Computed values

compound & space group & case & method & volume [Å³/atom] \\
\hline
trigonal ordered Ga₀.₅Al₀.₅As₀.₂₅Sb₀.₇₅ & P3m1 & +2% (112̄0) biaxial strain & vdW-DF3-opt2 & 28.7 \\
tetragonal Au₂BNiSc & P4/mmm & - & r2SCAN meta-GGA & 15.1 \\